Computed values

4H-SiC (P63mc), P on Si's site next to interstitial O, 4H polytype, charge 0, spin 1/2, on the hexagonal site of Si, about Cs symmetry, nucleus: C with 4 Si at 1.88 to 1.89 Å, 4.43 Å from the atom with the most spin, mean of 2 alike / HSE06 (remark: this charge is never the stable one) / ¹³C Fermi contact term a 18.5 MHz / ¹³C anisotropic hyperfine parameter b (A∥ = a + 2b) 0.91 MHz / net spin within the atom's Voronoi cell 0.010 electrons / site-projected net spin of s character (PAW sphere) 0.003 electrons / p-orbital spin population in the atom's PAW sphere 0.004 electrons